DFT results

Ru2CuAl3 (space group #129), neutral aluminum-site vacancy (8-fold site), 24-atom supercell by r2SCAN → mean outward NN displacement Δr around the defect -0.074 Å, maximum host-atom displacement Δr_max 0.080 Å